Simulation summary

hydroxylated β-Ga2O3(010), with 5.8 terminal OH and 5.8 bridging OH per nm², reaction OH* + phenol → OPh* + H2O (surface group's replacement), 1.37 nm² cell by r2SCAN+rVV10 → Ga-O internuclear distance across the new bond in the optimized product structure 1.89 Å
hydroxylated m-HfO2(-111) (2.3 terminal OH nm⁻², 2.3 bridging OH nm⁻²), reaction O-GaMe2* + H2O → O-GaMe(OH)* + CH4 (co-reactant's ligand exchange; following O-H* + GaMe3 → O-GaMe2* + CH4; the grafted Ga is bonded to one O and one OH of the surface), periodic cell with a 1.31 nm² cross section by r2SCAN+rVV10 → post-reaction bond distance R(Ga-O) of the newly formed bond 1.92 Å